DFT results

formula & symmetry & functional & result \\
\hline
In1 O2 Sn1 & R3̄m & r2SCAN & field gradient Vzz (O) 0.49 ×10²¹ V/m²; field gradient's asymmetry (O) 0.00; quadrupole coupling size (O) 0.304 MHz; highest NQR line (O) 0.091 MHz \\
SrRhPtAl5 & Imm2 & r2SCAN & mean Bader basin volume (Sr) 19.0 Å³; mean Bader basin volume (Rh) 36.8 Å³; mean Bader basin volume (Pt) 38.7 Å³; mean Bader basin volume (Al) 11.3 Å³ \\
Al2 Hf1 Ti1 & P4/mmm & r2SCAN & elastic constant (C11) 174 GPa; elastic constant (C12) 93.3 GPa; elastic constant (C13) 79.9 GPa; elastic constant (C33) 170 GPa; elastic constant (C44) 114 GPa; elastic constant (C66) 82.0 GPa \\
Sr2UF8 & C2/m & r2SCAN+U & magnetic moment 0.00 μB per atom \\
K1 O8 P2 Ru1 & P1̄ & r2SCAN & calculated band gap 1.01 eV \\
Y3Zr2Sb3 & P63/mcm & r2SCAN+rVV10 & unscreened plasma energy of free electrons 3.04 eV; least unscreened plasma energy over polarisations 2.68 eV; lowest plasmon 15.92 eV; sunlight absorbed by an opaque piece 51 %; daylight through a 10 nm film 35 %; width of hyperbolic range 0.00 eV \\
Al1 Co1 Cu1 Nb1 & F4̄3m & r2SCAN & nearest neighbours (Co–Al) 2.59 Å; nearest neighbours (Nb–Co) 2.59 Å; nearest neighbours (Nb–Cu) 2.59 Å \\
Zn1 Zr3 & Pmma & r2SCAN & mean Bader charge (Zr) 0.41 e; mean Bader charge (Zn) -1.23 e \\
Cs1 Pb1 Pu1 S3 & P2₁/m & HSE06 & calculated band gap 1.96 eV \\
Mn4 Rh1 Zr5 & P4/mmm & r2SCAN & mean Bader charge (Zr) 1.03 e; mean Bader charge (Mn) -0.89 e; mean Bader charge (Rh) -1.62 e \\
Pt1 Sb1 & P2₁/m & r2SCAN & states at the Fermi level per eV per atom of its element (Pt 5d) 0.27; states at the Fermi level per eV per atom of its element (Sb 5s) 0.081; states at the Fermi level per eV per atom of its element (Sb 5p) 0.41 \\
C₄H₇N₃O₂ & P2₁/c & HSE06 & calculated band gap 4.78 eV \\